CoRh2Se4(100) (C2/m, #12), top layer 2 Se, then Rh and, on the other side, top layer Co, then 2 Se | DFT (r2SCAN) | average surface energy: 0.70 J m⁻² | isotropic part of the mean tensile surface stress: 1.4 N/m
TiNiGe (Pnma, #62) | DFT (r2SCAN) | Ni–Ge nearest-neighbor distance: 2.35 Å | Ti–Ge nearest-neighbor distance: 2.60 Å
SrZn2(AsO4)2 (P2_1/c, #14), As monovacancy (VAs), site 4e at 0.45 0.7 0.06 | DD-RSH-CAM | trap level E_t − E_v (-3/-5): 7.02 eV | trap depth E_c − E_t (-3/-5): 0.68 eV
2H-CuInO2 (P63/mmc), C on O's site | hybrid DFT (HSE06) | trap level E_t − E_v (0/-1): 1.09 eV | trap depth E_c − E_t (0/-1): 0.60 eV
ordered ZnTe0.75Se0.25 (P-43m, #215), Se-on-Zn antisite defect (SeZn) | r2SCAN+rVV10 with HSE06 band edges | no. of unpaired electrons for defect charge +2: 0.00 | no. of unpaired electrons for defect charge +1: 1 | no. of unpaired electrons for defect charge 0: 0.00 | no. of unpaired electrons for defect charge -2: 0.00
langasite-type Ca3Al3NbSi2O14, O monovacancy (VO), site 2d at 1/3 2/3 0.78 | r2SCAN with HSE06 band edges (remark: further charges may be stable) | emission bandwidth at 300 K for hole capture by a center of charge 0: 0.83 eV
scrutinyite-type stannic oxide(023), top layer SnO2, then SnO2, from the bulk band edges | DFT (r2SCAN) | E_vac − E_CBM: 5.52 eV; vs lab value: SnO2 (P42/mnm): electron affinity 4.3 eV
hafnon (hafnium orthosilicate), vacancy–Si defect pair (VHf–SiHf) | DFT (r2SCAN) (remark: the host may rearrange around Si_Hf–v_Hf(+1)) | trap level E_t − E_v (+1/0): 0.20 eV